Calculated properties

## HfO2 (space group Pca21), Ta on Hf's site, charge 0, spin 1/2, about C1 symmetry, nucleus: Hf with 7 O at 2.04 to 2.26 Å, 3.38 Å from the atom with the most spin
DD-PBE0 on HSE06 geometries results
remark: the electron may be partly the host's own
Voronoi spin population of the atom: 0.007 electrons